orthorhombic Ag2CuO2 in Immm, orthorhombic was studied in DFT (r2SCAN), where its volume equals 12.9 Å³/atom.
monoclinic AgO3Pt in Cc, monoclinic was studied in DFT (r2SCAN), where its volume equals 11.5 Å³/atom.